DFT results

Compound  Space group  System  Method  Remark  Bader charge of the Ru atom (defect charge 0) [e]
Zn4SeS3  P-43m  Ru on Zn's site, an ordered alloy  DFT-r2SCAN  this charge state isn't settled  0.61